DFT results

According to optB86b-vdW, ordered Hf0.75Ti0.25B [Cmmm, no. 65] (at 6 GPa) has a density of states within about 0.2 eV of the Fermi level of 0.510 states/eV per atom.

At the DFT (PBE) level, CCrNW [I-4m2, no. 119] (at 2 GPa) shows a density of states within about 0.2 eV of the Fermi level of 0.606 states/eV per atom, a spin polarisation near the Fermi level of 20.79 % and a largest spin moment on one atom of 2.211 μB.

According to DFT-LDA, a 2D sheet of MoS2 has a density of states within about 0.2 eV of the Fermi level of 0.400 states/eV per atom.

At the AM05 level, Br3Ca2PSn [P4/mmm, no. 123] (ε_[100] = +1.5%, uniaxial) shows a density of states within about 0.2 eV of the Fermi level of 0.125 states/eV per atom.

According to DFT-LDA, HfAl [P-6m2] (on the lattice of TiAl) has a density of states within about 0.2 eV of the Fermi level of 0.949 states/eV per atom and a mean Fermi velocity of 4.154 10⁵ m/s.

According to DFT (PBEsol), Ca2HfMnBi4 [P-4m2] (+0.75% biaxial strain in the (001) plane) has a density of states within about 0.2 eV of the Fermi level of 0.519 states/eV per atom, a spin polarisation near the Fermi level of -56.17 %, a largest spin moment on one atom of 3.416 μB, an energy relative to the unstrained cell of 0.867 meV/atom and a mean in-plane stress, positive in tension of 0.661 GPa.

According to DFT-LDA, Li2PtSb [F-43m, no. 216] has a density of states within about 0.2 eV of the Fermi level of 0.290 states/eV per atom and a mean Fermi velocity of 8.446 10⁵ m/s.

According to rev-vdW-DF2, Ti3Se4Te2 [P-3m1] (remark: doubtful) has a density of states within about 0.2 eV of the Fermi level of 0.389 states/eV per atom.